[r²SCAN] CuMgO2 [P21/m]: stiffness coefficient c44 = 82.3 GPa, stiffness coefficient c55 = 74.4 GPa, stiffness coefficient c66 = 85.2 GPa, stiffness coefficient c15 = -57.1 GPa, stiffness coefficient c25 = -29.5 GPa, stiffness coefficient c35 = -83.2 GPa
[r2SCAN+rVV10] GdN3O9 [P21/c, No. 14]: m_dh* = 13 mₑ, effective density of states in the valence band at room temperature = 1.2e+21 per cm³, energy separation to the next valence band of the same spin = 0.01 eV
[r²SCAN] RuMgLa [P-62m, No. 189]: L* = 84, CIELAB a* = 0.00, b* value = 2, CIE 1976 a,b chroma = 2
[r2SCAN+rVV10] SnK2HBr5 [Cmc21, No. 36]: energy above the convex hull = 59 meV/atom, cohesive energy = 2.88 eV per atom, ρ_calc = 3.68 g/cc, formation energy per atom including spin-orbit coupling = -1.201 eV per atom
[r2SCAN+rVV10] C5H9NOS [P21/c, No. 14]: formation enthalpy = -0.2 eV per atom
[HSE06] HgCu2Tl3F9 [P-3m1, No. 164]: calculated electronic band gap = 2.9 eV
[r²SCAN] InSm3S6 [Pnnm, No. 58]: stiffness coefficient c44 = 42.5 GPa, stiffness coefficient c55 = 40.6 GPa, stiffness coefficient c66 = 37.5 GPa
[r2SCAN+rVV10] B1 CaSe: occupation n_4p per Se atom = 5.4, VBM-referenced center of mass of the occupied Se 4p partial DOS = -1.55 eV